According to PBEsol, AgHgPSe4 in #7 has a bulk modulus K of 36 GPa. According to MACE-MPA-0+D3(BJ) (machine-learned potential), Lu3ScS3O4 in #38 has a bulk modulus K of 105 GPa. According to MACE-MPA-0 (machine-learned potential), Rb3SeO4H in #215 has a bulk modulus K of 30 GPa. At the PBEsol level, WIr2Ni in #139 shows a bulk modulus K of 343 GPa. According to PBEsol, LaNiSb in #216 has a bulk modulus K of 89 GPa. At the PET-MAD-S 1.6 (machine-learned potential) level, Sc2SSe2 in C2/m shows a bulk modulus K of 52 GPa. According to rVV10, GeSbS3 in #160 has a bulk modulus K of 41 GPa. According to PET-OMAD-S (machine-learned potential), CsRbK2Cd4As4 in #12 has a bulk modulus K of 28 GPa. According to PET-MAD-S 1.6 (machine-learned potential), Cd2Be2SSe3 in Amm2 has a bulk modulus K of 64 GPa. According to r²SCAN+rVV10, In2GeCl2Br2 in #71 has a bulk modulus K of 27 GPa. At the PET-OMAD-S (machine-learned potential) level, BaCuAl6 in #123 shows a bulk modulus K of 62 GPa. At the SOGGA level, Mg7Zn in #225 shows a bulk modulus K of 41 GPa. At the PBEsol level, HfZrSn2S8 in #12 shows a bulk modulus K of 39 GPa. At the MACE-MPA-0 (machine-learned potential) level, PtIrCu2 in Fm-3m shows a bulk modulus K of 209 GPa. According to PET-OMat-S (machine-learned potential), Y2WMo in #99 has a bulk modulus K of 74 GPa. According to MACE-MPA-0 (machine-learned potential), CaScLi2Ga2 in #164 has a bulk modulus K of 36 GPa.